Calculated properties

r2SCAN predicts that a Ga atom (bonded to 4 O and 1 H; to 4 O without the defect; 1.90 Å from the defect) at interstitial H (charge -1; as H on metal; nearest metals Zn at 1.6 Å, Ga at 1.9 Å, Zn at 2.7 Å, Zn at 3.0 Å and Zn at 3.6 Å) in InGaZnO₄ in the amorphous state (remark: not checked against measurements; a learned potential made the glass; usually not the lowest form at this charge; without the cell's charged background, about 0.2 eV higher per unit of positive charge; with the core hole its sign may differ) has an initial-state Ga 1s binding-energy shift (relative to its element's mean in the defect-free film) of 0.13 eV and an initial-state Ga 1s binding-energy shift (relative to the same atom without the defect) of 0.07 eV.